- TiN(111), with a full layer of NH in the places of the next N, surface N atom (bonded to 2 H and 3 Ti; donating 2 H bonds to O; 0.1 Å above the adsorbate-free surface's top heavy atom) beside reacted MeSO3H (split into CH3O3S (with no bond to the surface) and H (on N)), coverage 1.08 per nm²: PBEsol ΔSCF on r2SCAN+rVV10 geometries (remark: its lab check passed, but had no case like this; an idealized termination; other products may be lower) N 1s binding energy (referenced to the Fermi level, calibrated to one measured line) 397.69 eV, nitrogen 1s core-electron binding energy shift (ΔCEBE) from the same level in the substrate 0.26 eV
- hydroxylated monoclinic HfO2(-111), with 2.3 terminal OH and 2.3 bridging OH per nm², N atom (bonded to 2 C and Al, and to Hf of the surface; one of 2 alike) of intact adsorbed Al(NMe2)3, coverage 0.76 per nm²: PBEsol ΔSCF on r2SCAN+rVV10 geometries (remark: its lab check passed, but had no case like this) binding energy Eb of the nitrogen 1s level with respect to the vacuum level of the surface without adsorbates (calibrated to one measured line) 403.09 eV
- pristine (0001) facet of β-phase Si₃N₄, N atom (bonded to C and W) of intact adsorbed W(NtBu)2(NMe2)2, θ = 0.67 nm⁻²: HSE06 ΔSCF on r2SCAN+rVV10 geometries (remark: its lab check passed, but had no case like this; the surface is metastable, as it has a lower form; partly dissociated, with a bond stretched by over 18%; less sure, as electrons probably drifted into a level that the hole pulls down) binding energy Eb of the nitrogen 1s level with respect to the vacuum level of the surface without adsorbates (calibrated to one measured line) 403.42 eV, nitrogen 1s core-electron binding energy shift (ΔCEBE) from the same level in the substrate 0.77 eV
- AlN(10-10), with one NH2 on each top Al and one H on each top N, N atom (bonded to 2 C and Hf) of intact adsorbed Hf(NMe2)4, coverage 1.08 per nm²: PBEsol ΔSCF on r2SCAN+rVV10 geometries (remark: its lab check passed, but had no case like this) binding energy Eb of the nitrogen 1s level with respect to the vacuum level of the surface without adsorbates (calibrated to one measured line) 401.38 eV, nitrogen 1s core-electron binding energy shift (ΔCEBE) from the same level in the substrate 0.43 eV
- bare GaAs(110), N atom (bonded to 2 C and Si, and to Ga of the surface) of intact adsorbed SiH(NMe2)3, coverage 0.74 per nm²: PBEsol ΔSCF on r2SCAN+rVV10 geometries (remark: its lab check passed, but had no case like this) binding energy Eb of the nitrogen 1s level with respect to the vacuum level of the surface without adsorbates (calibrated to one measured line) 404.42 eV
- SiO₂(101) (α-cristobalite, 4.9 F nm⁻²), N atom (bonded to 2 C and Si, and to Si of the surface) of intact adsorbed SiMe2(NMe2)2, θ = 0.61 nm⁻²: r2SCAN ΔSCF on r2SCAN+rVV10 geometries (remark: its lab check passed, but had no case like this) binding energy Eb of the nitrogen 1s level with respect to the vacuum level of the surface without adsorbates (calibrated to one measured line) 405.66 eV
- pristine ruthenium (0001) substrate, N atom (bonded to 2 H and C, and to Ru of the surface) of intact adsorbed (3-aminopropyl)triethoxysilane, θ = 0.63 nm⁻²: r2SCAN ΔSCF on r2SCAN+rVV10 geometries (remark: its lab check passed, but had no case like this) N 1s binding energy (referenced to the Fermi level, calibrated to one measured line) 399.76 eV
- structurally distorted (100)-oriented cubic TaN with a bare surface, surface N atom (bonded to 4 Ta, and to Ga of the adsorbate; 0.2 Å above the adsorbate-free surface's top heavy atom) beside intact adsorbed GaEt3, θ = 0.65 nm⁻²: RPBE ΔSCF on r2SCAN+rVV10 geometries (remark: its lab check passed, but had no case like this; the thin slab distorts; the surface is metastable, as it has a lower form; the slab is probably too thin, so it may be 0.4 eV off) N 1s binding energy (referenced to the Fermi level, calibrated to one measured line) 397.82 eV, nitrogen 1s core-electron binding energy shift (ΔCEBE) from the same level in the substrate -0.63 eV